DFT-LDA run on monoclinic Cd6S2SeTe3 (space group Cm), -1% biaxial strain parallel to (001) finished: harmonic mean of the directional hole effective masses = 0.151 m0, strain energy = 1.333 meV per atom, average in-plane stress (tensile positive) = -0.663 GPa